crystal & symmetry & system & theory & remark & result \\
\hline
amorphous In-Ga-Zn oxide (In:Ga:Zn = 1:4:1) & - & In atom (bonded to 4 O; to 5 O without the defect; 3.67 Å from the defect) at an O vacancy holding one H (charge -1; as H on metal; the missing O was bonded to 1 In and 2 Ga; nearest metals In at 1.8 Å, Ga at 1.8 Å, Ga at 2.4 Å, Ga at 3.2 Å and Ga at 3.3 Å) & r²SCAN & such values missed their lab check, which had only other elements; a learned potential made the glass; metals trap two of the electrons, and in HSE06 such forms are almost never as stable as charge +1 & indium-115 quadrupolar coupling C_Q 374 MHz; EFG tensor asymmetry 0.56 \\
substrate-free HfO2 film with a thickness of 6 cation layers, cut parallel to the (010) plane of the polar Pca21 crystal & - & biaxially strained by -3%, bare surfaces, polar axis [001] & r2SCAN+rVV10 & not checked against measurements; it may have no barrier to the lower form; only metastable & E_surf (mean of both faces, relative to the equally strained crystal) 2.38 J/m^2; ΔE vs. unstrained bulk m-phase (P21/c) 741.3 meV per cation; relative energy (vs. this slab's lowest-energy structure found) 162 meV per cation; magnitude of the vacuum-level step across the film 0.00 eV \\
a-In-Ga-O (cation ratio In:Ga = 2:1) & - & O atom (bonded to 2 In and 1 Ga; 2.91 Å from the defect) at interstitial H (charge -1; as H on metal; nearest metals In at 1.8 Å, In at 2.3 Å, Ga at 2.5 Å, In at 3.2 Å and Ga at 3.5 Å) & LAK on r2SCAN geometries & such values missed their lab check; a learned potential made the glass; usually not the lowest form at this charge; the sign means little, as η is near 1 & C_Q(¹⁷O) -5.78 MHz \\
Na at the Σ5 (310)[001] symmetric tilt grain boundary in fcc Cu & - & one solute atom per 0.81 nm² & GGA-PBEsol & only its sign in r2SCAN was checked against measurements & Rice-Wang ΔW_sep per solute, no solute migration to a better surface site after cleavage (< 0 embrittling) -1.01 eV \\
aluminium nitride (AlN) & - & vacancy-scandium pair (V_Al–Sc_Al), charge -1, spin 1, about Cs symmetry, nucleus: Sc with 5 N at 1.96 to 2.73 Å, part of the defect, 4.32 Å from the atom with the most spin & r2SCAN on HSE06 geometries & - & Voronoi spin population of the atom 0.007 electrons \\
gas-phase oxidative addition of HI to IrH(CO)3 to form IrH2I(CO)3 & - & - & transition-state theory with Eckart tunneling on ωB97M-V//ωB97X-D3(BJ) & this method missed its lab check on rates; overstated, as the saddle lies below the reactants; may be far slower at low pressure & log10 rate constant (cm3 molecule-1 s-1, 100 °C, high-P limit) -11.3; log10 rate constant (cm3 molecule-1 s-1, 200 °C, high-P limit) -11.7; log10 rate constant (cm3 molecule-1 s-1, 300 °C, high-P limit) -12.0; log10 rate constant (cm3 molecule-1 s-1, 400 °C, high-P limit) -12.2 \\
Cl replacing Cu at the metastable configuration of the θ-CuAl2 Σ5 (310)[001] symmetric tilt GB & - & Γ = 1/0.91 atoms/nm² & r²SCAN & not checked against measurements; a lower structure may exist; may depend strongly on the coverage & free-surface segregation energy from its most stable form, off the lattice sites beside an empty Cu site, in bulk CuAl2 (negative if bound) (solute at its most stable site on either fracture surface) -4.01 eV \\
a-In-Zn-O (cation ratio In:Zn = 1:1) & - & O atom (bonded to 4 In; 3.54 Å from the defect) at interstitial H (charge -1; as a hydroxyl; nearest metals Zn at 2.4 Å, Zn at 2.5 Å, Zn at 2.6 Å, Zn at 2.8 Å and In at 3.3 Å) & r²SCAN & not checked against measurements; a learned potential made the glass; it may ionize in a larger cell; metals trap two of the electrons, and in HSE06 such forms are almost never as stable as charge +1; without the cell's charged background, about 0.2 eV higher per unit of positive charge; with the core hole its sign may differ & O 1s binding energy shift in the initial-state approximation, relative to the O mean in the pristine film -0.42 eV; initial-state oxygen 1s core-electron binding energy minus that of the same atom without the defect 0.02 eV \\
hexagonal lanthanum sesquioxide & P-3m1, #164 & lanthanum-site zinc (Zn_La), charge +2, spin 3/2, about C3v symmetry, nucleus: Zn with 4 O at 2.00 to 2.06 Å, part of the defect, 3.36 Å from the atom with the most spin & DD-PBE0 on HSE06 geometries & a lower, rearranged state exists; the ground state is unsure & ⁶⁷Zn electric quadrupole coupling e²qQ/h 19.9 MHz; Voronoi spin population of the atom -0.008 electrons \\
gaseous SiI(OMe)2 & - & name: iododimethoxosilicon & binary-encounter-Bethe (BEB) theory on G0W0 levels//ωB97X-D3(BJ) & not checked against measurements & electron energy at the ionization cross section maximum 70 eV \\
gas-phase complex formed between RuF5 and (CH3)3CNH2 before protolysis releases HF and leaves Ru((CH3)3CNH)F4 & - & on the quartet potential energy surface & ωB97X-D3(BJ) & - & r_Ru–F (bond cleaved in the reaction) 1.85 Å; MBO(Ru–F) for the bond broken during the reaction 0.86; r_H–N (bond cleaved in the reaction) 1.02 Å; MBO(H–N) for the bond broken during the reaction 0.94; Ru–N distance (bond formed in the reaction) 2.11 Å; Mayer bond order of the Ru–N bond formed in the reaction 0.59 \\
amorphous In-Ga-Zn oxide (In:Ga:Zn = 3:1:1) & - & O atom (bonded to 4 In; 3.14 Å from the defect) at an O vacancy (charge 0; the missing O was bonded to 1 In and 2 Ga; nearest metals In at 1.5 Å, Ga at 1.6 Å, Ga at 2.4 Å, Zn at 2.7 Å and In at 3.4 Å) & r²SCAN & not checked against measurements; a learned potential made the glass; with the core hole its sign may differ & O 1s binding energy shift in the initial-state approximation, relative to the O mean in the pristine film 0.07 eV; initial-state oxygen 1s core-electron binding energy minus that of the same atom without the defect 0.33 eV \\
bixbyite In2O3 & Ia-3 & Al on In's site next to Mo on In's site, charge +3, C1 symmetry & HSE06 at r2SCAN's lattice & the structure may be metastable in r2SCAN; further local modes may be missing & length of the shortest Al–O bond at the defect center 1.848 Å \\
amorphous InGaZnO4 quenched at 270 K/ps & - & In atom (with a share of the trapped electrons; neighbours O at 2.10, 2.14, 2.26, 2.29 and 2.61 Å; nearest metal Zn at 2.87 Å; 1.84 Å from the defect) at an O vacancy with one H 2.3 Å away (charge -1; as H on metal; the missing O was bonded to 2 In and 2 Zn; the metals nearest to the vacant site are Zn at 1.6 Å, In at 1.8 Å, Zn at 1.9 Å, In at 2.3 Å and Ga at 3.4 Å) & HSE06 on r2SCAN geometries & such values missed their lab check, which had only other elements; a learned potential made the glass; it may ionize in a larger cell; metals trap two of the electrons, and in HSE06 such forms are almost never as stable as charge +1 & indium-115 quadrupolar coupling C_Q 344 MHz; EFG tensor asymmetry 0.77 \\
gold dialuminide (AuAl2) & Fm-3m, #225 & vacancy-assisted iridium migration, replacing aluminum, with an aluminum-site vacancy as its partner & r²SCAN & - & Bader charge of Ir in the lowest-energy configuration -1.99 e; μ(Ir) in the lowest-energy state 0 μB; defect relaxation volume in the ground state -5.9 Å^3; shortest Ir–Al interatomic distance in the most stable configuration 2.58 Å; shortest Ir–Au interatomic distance in the most stable configuration 2.97 Å \\
BN & F-43m & Si on B's site next to a vacancy of B, charge -1, spin 1/2, about Cs symmetry, nucleus: N with 2 B at 1.47 Å and 1 Si at 1.62 Å, 2.64 Å from the atom with the most spin & HSE & - & ¹⁴N HFC principal value A_ii (lowest in magnitude) 3.47 MHz; ¹⁴N A-tensor eigenvalue of intermediate magnitude 3.48 MHz; largest-magnitude principal value of the ¹⁴N hyperfine tensor 9.17 MHz; core spin-polarisation contribution to the ¹⁴N Fermi contact term -1.58 MHz \\